At the r2SCAN+D3(BJ) level, In3Te4 (No. 166) shows a lowest ω_opt(Γ) (< 0 if imaginary) of 18.71 cm-1.
At the DFT-LDA level, WSc3O (No. 221) shows a K0 of 146 GPa.